Nb3Ru5B2 in P4/mbm; r2SCAN meta-GGA; ρ_a(300 K) 140 micro-ohm cm; resistivity parallel to c at 300 K 64 micro-ohm cm
Cd2TeSe in R3m, no. 160, electrons in the conduction band; r2SCAN + spin-orbit coupling (remark: The undoped crystal's own electrons and holes change the coefficient by 10 μV/K or more up to 10¹⁸ per cm³ at 900 K, and the second set's often at heavier doping and lower temperature too. Those values hang on the gap, and on giving electrons and holes the same relaxation time. r2SCAN usually makes a gap too narrow. HSE06 gives these bands a gap of 0.77 eV); absolute Seebeck coefficient S(T = 300 K) at doping level N = 1e+18 cm⁻³ -194 μV/K; absolute Seebeck coefficient S(T = 300 K) at doping level N = 1e+19 cm⁻³ -66 μV/K
CuSbF6 in Fm-3m, no. 225, holes in the valence band; HSE06 + spin-orbit coupling; absolute Seebeck coefficient S(T = 900 K) at doping level N = 1e+18 cm⁻³ -168 μV/K; absolute Seebeck coefficient S(T = 900 K) at doping level N = 1e+19 cm⁻³ -150 μV/K; absolute Seebeck coefficient S(T = 900 K) at doping level N = 1e+20 cm⁻³ 139 μV/K; absolute Seebeck coefficient S(T = 900 K) at doping level N = 1e+21 cm⁻³ 259 μV/K
NaNi(SO4)F·2H2O in P21/m, no. 11; r2SCAN+U (remark: without LO-TO splitting); highest-frequency Γ mode without LO–TO splitting 3596 cm^-1
MoF3 in R-3c; r2SCAN+U; pressure dependence ∂ν_i/∂P of the highest-frequency vibration -2.3 cm-1/GPa; mode Grüneisen parameter of the highest-frequency phonon -0.08; min. Grüneisen γ (modes ≥ 50 cm-1) -0.25; bulk modulus B 22 GPa
Al6Ca4O13 in I-43m, no. 217, 600 K; r2SCAN meta-GGA; third- to second-order force ratio F_3/F_2 in percent at classical thermal displacements 20; percentage contribution of four-phonon processes to the scattering of heat-carrying phonons 14; percent of lattice heat conduction due to interband phonon tunneling 21
CuK5Sb2 in R-3m, no. 166; r2SCAN + spin-orbit coupling (remark: The undoped crystal's own electrons and holes change the coefficient by 10 μV/K or more up to 10¹⁸ per cm³ at 900 K, and the second set's often at heavier doping and lower temperature too. Those values hang on the gap, and on giving electrons and holes the same relaxation time. r2SCAN usually makes a gap too narrow. HSE06 gives these bands a gap of 1.34 eV); Seebeck coefficient S of the undoped material at 900 K -680 μV/K
YTaP2O12S in Cc, no. 9; r2SCAN meta-GGA; high-frequency dielectric constant ε_∞ 2.76; ε_ion 5.91; refr. index 1.66; birefringence Δn 0.024; sub-gap reflectivity R 0.062; electronic polarizability α_e 23.2 Å³ per formula unit